r2SCAN+rVV10 gives TaBa₂S₂Se₂ in I4/mmm, tetragonal an electronic density of states near the Fermi level (within about 0.2 eV) of 0.480 states/eV per atom.
HISS gives Eu₂PI in R3̄m, rhombohedral a maximum site-projected spin moment of 6.922 Bohr magnetons.
DFT-PBEsol predicts that Ga₅IrHf in P4/mmm, tetragonal has an electronic density of states near the Fermi level (within about 0.4 eV) of 0.366 states/eV per atom, a Voigt–Reuss–Hill shear modulus of 49.30 GPa, an isotropic Young's modulus in the Voigt–Reuss–Hill (VRH) scheme of 131.1 GPa, an elastic tensor component C11 of 206.8 GPa, an elastic tensor component C12 of 63.62 GPa and an elastic tensor component C13 of 104.4 GPa.
DFT-r2SCAN predicts that the (11-20) surface of MgVN2 in R-3m (7.2 Å film) has a magnetic moment per atom of 0.13 μB/atom.
DFT-HSE06 gives Zr-site Nb in Al₃Zr₂Hf₂ in P6/mmm, hexagonal (1 in 12) an electronic density of states near the Fermi level (within about 0.4 eV) of 0.412 states/eV per atom.
DFT-HSE06 gives Na-site Pt in NaRbS in P4/nmm, tetragonal (1 in 8) (remark: doubtful) a calculated width of the largest electronic gap close to EF of 1.445 eV.
DFT-r2SCAN gives the (010) surface plane of Zn₃SSe₂ in Cc, monoclinic (11.8 Å film) an electron affinity χ of 3.61 eV.
mBEEF gives Mg-site Na (site 3 of 3) in Mg₅P₈ in C2/m, monoclinic (1 in 20) (remark: doubtful: it includes the strain energy of another functional's geometry) a substitution energy E_sub of 1.25 eV.